Calculations on the (001) Pd4Ag surface (space group Immm) (13.8 Å thin film) with DFT (PBEsol) yield a surface energy of 2.02 J/m².
Calculations on a neutral H interstitial in Ca2MnSbO6 (space group C2/m) (40-atom cell) with DFT (r2SCAN) (remark: not the ground state) yield a maximum displacement of a host atom from its unrelaxed position of 0.220 Å.
With SevenNet-0 (machine-learned potential), we obtain for Fe-site Ag (Ag_Fe) (next to 8 Fe) in D03 Fe3Ge (sublattice concentration 1/24) a substitutional energy of 1.90 eV.
Calculations on Ti6Ir7Al16 (space group Fm-3m) with LAK yield a density of states N(E) averaged over approximately EF ± 0.4 eV of 0.514 states/eV per atom.
Calculations on Cs2Rb2HgBi2 (space group R-3m) with DFT (r2SCAN) yield a volume of 55.3 Å^3/atom.
Calculations on the (010) BaSrCrO4 surface (space group P21/m) (11.5 Å thin film) with hybrid DFT (HSE06) yield an average nearest-neighbor distance of 1.973 Å, a film thickness (nucleus to nucleus) of 10.92 Å and a shortest nearest-neighbor distance of 1.730 Å.
Calculations on Nb3MoN4 (space group P-6m2) with DFT (PBEsol) yield a ΔEf of -1.10 eV/atom.
With HISS, we obtain for KTlCdSnTe4 (space group I222) a calculated band-gap energy of 2.00 eV.
Calculations on the (010) TiTa2Se4 surface (space group C2/m) (8.5 Å thin film) with DFT (r2SCAN) yield a net magnetic moment μ of 0.23 μB per atom.
With HISS, we obtain for the (110) Ba2AuCu surface (space group Amm2) (9.7 Å thin film) a density of states N(E) averaged over approximately EF ± 0.2 eV of 0.628 states/eV per atom.
With PET-OMat-S (machine-learned potential), we obtain for the (010) surface of Sc5S6 (space group C2/m) (16.3 Å film) a surface energy of 1.39 J/m².
Calculations on neutral antisite At on the Zn sublattice (At_Zn) in ZnAt2 (space group I-42d) (30 atoms per supercell) with TM yield a total spin moment ms of the cell of 3 μ_B and a max. atomic spin moment ms of 0.963 μ_B.
Calculations on the (100) NaIBr3 surface (space group P-1) (11.1 Å thin film) with GW (G0W0 from r2SCAN) yield a calculated band-gap energy of 4.20 eV.
Calculations on Ga-site Pb (Pb_Ga) in Sr4GaSi3 (space group Pmm2) (sublattice concentration 1/4) with HISS (remark: doubtful: the average over energy may be far from the value at the Fermi level itself, and can even change the other way) yield a density of states N(E) averaged over approximately EF ± 0.4 eV of 0.218 states/eV per atom.
With hybrid DFT (HSE06), we obtain for Mo substituting for Zr (13-fold site) in Co2Zr3Si4 (space group C2/m) (1 in 9) a density of states N(E) averaged over approximately EF ± 0.4 eV of 0.393 states/eV per atom.
With hybrid DFT (HSE06), we obtain for the (001) YAgSSe surface (space group P21) (13.0 Å thin film) a calculated direct band gap of 2.488 eV.
With HLE17, we obtain for a neutral Cr vacancy in Cr2Pd9Sb (space group P4/mmm) (24-atom cell) a density of states N(E) averaged over approximately EF ± 0.4 eV of 0.920 states/eV per atom, a spin polarization near EF of 37.98 %, a total spin moment ms of the cell of 12.13 μ_B and a max. atomic spin moment ms of 4.088 μ_B.
With DFT (r2SCAN), we obtain for a neutral N vacancy in ScTiN (space group Pnma) (24-atom cell, from the pure elements) a formation enthalpy of 4.80 eV.
With hybrid DFT (HSE06), we obtain for the (001) surface of BaCdS2 (space group Pnma) (20.7 Å film) a calculated direct band gap of 2.503 eV.
With r2SCAN+D3(BJ), we obtain for Tl2O2ClBr (space group Pmm2) a ΔEf of -0.84 eV/atom.
With hybrid DFT (HSE06), we obtain for Sc2InN3 (space group P4/nmm) a cell length a of 3.214 Å, a lattice constant c of 13.67 Å, a density of 5.805 g/cc, an average nearest-neighbor distance of 2.239 Å and a shortest nearest-neighbor distance of 2.206 Å.
With DFT (r2SCAN), we obtain for a neutral N vacancy (3-fold site) in SrN6 (space group Fddd) (56-atom cell) a total spin moment ms of the cell of 1 μ_B and a max. atomic spin moment ms of 0.178 μ_B.
Calculations on the (10-10) surface of Nb2IrAl3 (space group P63/mmc) (13.4 Å film) with hybrid DFT (HSE06) yield a work function of 3.92 eV.
With N12, we obtain for Ca2ZnNAs (space group P21/m) (remark: doubtful) a CBM effective mass of 0.15 m_e.